First-principles data

DFT (PBEsol) gives CoNiPt2 (P-6m2) a net magnetization of 0.82 μB per atom.
PBEsol+SOC predicts that intermetallic Li₃PrBi₂ (No. 164) has a net magnetization of 0.35 μB per atom.
DFT (PBEsol) predicts that intermetallic RuNi₂AgCu₄ (No. 166) has a net magnetization of 0.18 μB per atom.
HSE12 gives KMnF3 (I4/mcm) (+3% uniaxial strain along [001]) (remark: not the ground state) a net magnetization of 1.00 μB per atom.
WC predicts that CrMn2Pt (Fm-3m) (on the lattice of CrMn2Co) (remark: doubtful) has a net magnetization of 1.34 μB per atom.
DFT (PBEsol) predicts that CrCdO₂ (chromium cadmium oxide) (No. 166) has a net magnetization of 0.62 μB per atom.
r2SCAN meta-GGA gives intermetallic Co₂Ir₃Al₄ (No. 47) (spins up-up-down) a net magnetization of 0.18 μB per atom.
DFT (PBEsol) predicts that intermetallic Ni₅Cu₇ (No. 156) (at 1.5 GPa) has a net magnetization of 0.15 μB per atom.